Calculated properties

Calculations on a surface Co atom (bonded to 9 Co, and to C of the adsorbate; 0.1 Å above the adsorbate-free surface's top heavy atom) beside intact adsorbed Pt(MeCp)Me3 on clean (0001) surface of cobalt (coverage 1.19 per nm²) with RPBE ΔSCF on r2SCAN+rVV10 geometries (remark: its lab check passed, but had no case like this; its calibration, in a metal, may not carry over; at best metastable, as a reacted form is lower; about the mean of a spin-split line) yield a Co 2p3/2 core-level binding energy (CLBE, Fermi-level reference, aligned to one measured peak) of 778.16 eV.